First-principles data

1. Zn3CdSSe2Te (Cm): DFT-PBEsol calculated band gap 0.77 eV